Calculated properties

Within HSE06, monoclinic SnLi2GeS4 (space group Cm) (-0.5% biaxial strain in the (100) plane) is found to have a longest distance from Li to its first shell of neighbours of 2.479 Å and a strain normal to the (100) plane of 0.405 %. SrCa5Pt3Li3 (space group Cm) (at 1 GPa) was studied in r²SCAN, where its longest distance from Li to its first shell of neighbours equals 2.464 Å and its change in volume equals -4.023 %. Within HSE06, monoclinic Li3RbS2 (space group C2/m) (+1.5% biaxial strain in the (100) plane) is found to have a longest distance from Li to its first shell of neighbours of 2.821 Å and a strain normal to the (100) plane of -1.072 %. orthorhombic LiHTe (space group Pmc21) was studied in PBEsol, where its longest distance from Li to its first shell of neighbours equals 2.803 Å. Within r²SCAN, Li4CdN2 (space group C2/m) (-2.4% biaxial strain in the (0001) plane) is found to have a longest distance from Li to its first shell of neighbours of 2.447 Å and a strain normal to the (0001) plane of 0.621 %. orthorhombic Al2Cu12MgLi (space group Imm2) (-0.8% biaxial strain in the (010) plane) was studied in r²SCAN, where its longest distance from Li to its first shell of neighbours equals 2.582 Å and its strain normal to the (010) plane equals 0.395 %.